Computed values

compound & symmetry & system & method & remark & result \\
\hline
rhombohedral rubidium indium sulfide (RbInS$_{2}$) & R$\bar{3}$m & - & DFT (PBEsol) & doubtful & hole mass (harmonic mean over directions) 0.658 m_e \\
Ta2Pt4Ni3 & - & (001) film, about 8 Å thick (on the ordered crystal's own axes) & PBEsol+SOC & - & density of states within about 0.2 eV of the Fermi level 0.940 states/eV per atom \\
BaMgCu & P4/nmm & neutral Mg vacancy, 24-atom cell & DFT (PBEsol) & - & density of states within about 0.4 eV of the Fermi level 0.719 states/eV per atom \\
Cd2GeAs4 & Pnma & Pd substituting for Cd, 1 in 8 & r²SCAN+D3(BJ) & - & substitution energy 0.4 eV \\
orthorhombic Mn-Ga-Al compound Mn$_{3}$Ga$_{2}$Al & Cmmm & - & WC & - & theoretical band gap 0.0 eV \\
tetragonal niobium ruthenium germanide (NbRu$_{3}$Ge$_{2}$) & P4/mmm & - & MACE-MPA-0 (machine-learned potential) & - & energy of formation -0.3 eV/atom \\
monoclinic RbBS$_{3}$ & P2$_{1}$/c & (001)-oriented surface, thickness t = 5.6 Å & HISS & doubtful: it includes the strain energy of another functional's geometry & surface energy 0.2 J/m2 \\
tetragonal Co-Pt compound Co$_{4}$Pt$_{3}$ & I4/mmm & - & DFT (PBEsol) & - & lowest optical phonon at the zone centre (negative if imaginary) 66.82 cm⁻¹ \\